DFT results

## V₂MoGe₆ (C222)
LDA+SOC results
average DOS within approximately ±0.2 eV of the Fermi level: 0.536 states/eV per atom

## (0001) RhPt₂Ga₂ surface (P3̄m1), 10.4 Å film
r²SCAN results
remark: doubtful
average DOS within approximately ±0.2 eV of the Fermi level: 0.400 states/eV per atom

## (010) W₇Ag surface (Cmmm), 6.6 Å film
r²SCAN results
average DOS within approximately ±0.2 eV of the Fermi level: 0.746 states/eV per atom

## (110) Hf₂Se₃ surface (P2₁/m), 12.7 Å film
LDA results
average DOS within approximately ±0.2 eV of the Fermi level: 0.461 states/eV per atom

## Nb₂Te (P4/nmm), free-standing 2D crystal, 1 layer
rVV10 results
average DOS within approximately ±0.2 eV of the Fermi level: 0.780 states/eV per atom

## (112̄0) Au₂Sb surface (P6₃/mmc), 10.4 Å film
MS-PBEl results
remark: doubtful
average DOS within approximately ±0.2 eV of the Fermi level: 0.537 states/eV per atom

## (101̄0) Hf₃RhPd₂Al₃ surface (P6̄2m), 18.6 Å film
mBEEF results
average DOS within approximately ±0.2 eV of the Fermi level: 0.628 states/eV per atom

## (101̄1) Ta₇V₆ surface (R3̄m), 4.3 Å film
HSE06 results
average DOS within approximately ±0.2 eV of the Fermi level: 1.031 states/eV per atom

## CaAu2AgAl2 (P-3m1), (11-20) surface, 11.1 Å film
rMS-RPBEl results
average DOS within approximately ±0.2 eV of the Fermi level: 0.421 states/eV per atom

## Np2Pd2In (P4/mbm), (100) surface, 3.8 Å film
PBEsol+SOC results
remark: not the ground state; doubtful
average DOS within approximately ±0.2 eV of the Fermi level: 2.806 states/eV per atom

## (001) Ti₄W surface (P2₁/m), 20.7 Å film
r²SCAN results
average DOS within approximately ±0.2 eV of the Fermi level: 1.308 states/eV per atom

## Cs2TcBr4I2 (I4/mmm), (100) surface, 3.9 Å film
r²SCAN results
remark: doubtful: the average over energy may be far from the value at the Fermi level itself, and can even change the other way
average DOS within approximately ±0.2 eV of the Fermi level: 1.830 states/eV per atom

## NpSe (Fm-3m), (110) surface, 10.1 Å film
LDA results
average DOS within approximately ±0.2 eV of the Fermi level: 4.323 states/eV per atom
spin polarisation of the electronic states near the Fermi level: 87.26 %
maximum site-projected spin moment: 3.810 Bohr magnetons

## TaWAu (P4/nmm)
r²SCAN+SOC results
average DOS within approximately ±0.2 eV of the Fermi level: 0.634 states/eV per atom

## Sr₂MgZn, (110) thin film, about 8 Å thick, with Ga for the outermost Mg
r²SCAN results
remark: doubtful
average DOS within approximately ±0.2 eV of the Fermi level: 0.914 states/eV per atom

## (112̄0) MgSc₂Au₄In surface (R3̄m), 7.0 Å film
r²SCAN+SOC results
average DOS within approximately ±0.2 eV of the Fermi level: 0.503 states/eV per atom

## (100) NpOs₂Si₂ surface (I4/mmm), 6.2 Å film
PBEsol results
average DOS within approximately ±0.2 eV of the Fermi level: 2.095 states/eV per atom
spin polarisation of the electronic states near the Fermi level: 68.93 %
maximum site-projected spin moment: 3.597 Bohr magnetons

## CaPdNiP2 (I-4m2)
HISS results
average DOS within approximately ±0.2 eV of the Fermi level: 0.300 states/eV per atom

## Ni3Sn (I4/mmm), (100) surface, 7.5 Å film
HSE06 results
average DOS within approximately ±0.2 eV of the Fermi level: 0.528 states/eV per atom

## Au2Ag (Cmcm), (100) surface, 8.2 Å film
r²SCAN results
average DOS within approximately ±0.2 eV of the Fermi level: 0.292 states/eV per atom

## Sc4PtIn3 (P4/mmm), (110) surface, 11.4 Å film
r²SCAN results
average DOS within approximately ±0.2 eV of the Fermi level: 0.641 states/eV per atom

## (001) Ta₂Pt₄Ni₃ surface (C2/m), 22.6 Å film
SG4 results
average DOS within approximately ±0.2 eV of the Fermi level: 0.833 states/eV per atom

## (101̄1) Mn₃Ge surface (P6₃/mmc), 12.0 Å film
r²SCAN results
average DOS within approximately ±0.2 eV of the Fermi level: 0.714 states/eV per atom
spin polarisation of the electronic states near the Fermi level: -32.72 %
maximum site-projected spin moment: 4.101 Bohr magnetons

## (101̄0) Cu₄Al surface (P3̄m1), 9.1 Å film
vdW-DF3-opt1 results
average DOS within approximately ±0.2 eV of the Fermi level: 0.319 states/eV per atom